Calculated properties

PtSTe, 2D sheet; WC; density of states within about 0.2 eV of the Fermi level 1.142 states/eV per atom
PbMgLi2 in P6_3/mmc; GGA-PBEsol; formation energy -0.26 eV per atom